Calculated properties

AuPd3(100) slab in I4/mmm, 5.9 Å film | DFT-r2SCAN | density of states within about 0.2 eV of the Fermi level: 1.657 states/eV per atom
Al3IrNb2(10-10) slab in P6_3/mmc, 8.9 Å film | DFT-HSE06 | density of states within about 0.2 eV of the Fermi level: 0.358 states/eV per atom
MgLa2Y in I-4m2, (100) surface, 7.4 Å film | DFT-r2SCAN | density of states within about 0.2 eV of the Fermi level: 1.349 states/eV per atom
Ni2PTe2 in P6_3/mmc | r2SCAN+D3(BJ) | density of states within about 0.2 eV of the Fermi level: 0.508 states/eV per atom
Pt2Sc3, (10-10)-oriented film, about 12 Å thick, with Ag for the outermost Pt | DFT (LDA) | density of states within about 0.2 eV of the Fermi level: 0.991 states/eV per atom
ordered InAs0.25Sb0.75 in C2/m | DFT (LDA) | density of states within about 0.2 eV of the Fermi level: 0.602 states/eV per atom
Cu8Al in I4/mmm, (110) surface, 10.8 Å film | DFT-HSE06 (remark: doubtful) | density of states within about 0.2 eV of the Fermi level: 0.301 states/eV per atom
BaSi in Pnma, (010) surface, 4.1 Å film | DFT-r2SCAN | density of states within about 0.2 eV of the Fermi level: 0.923 states/eV per atom
InAuPdLa in R3m | optB86b-vdW | density of states within about 0.2 eV of the Fermi level: 0.651 states/eV per atom | mean Fermi velocity: 5.014 10⁵ m/s
CaZnGa3 in I-4m2, (100) surface, 8.3 Å film | r2SCAN+D4 | density of states within about 0.2 eV of the Fermi level: 0.357 states/eV per atom
Ti3Ir in Immm, (010) surface, 6.6 Å film | HSE03 | density of states within about 0.2 eV of the Fermi level: 1.042 states/eV per atom
V5Mo4Rh in P4/mmm, (101) surface, 11.9 Å film | DFT-r2SCAN | density of states within about 0.2 eV of the Fermi level: 0.920 states/eV per atom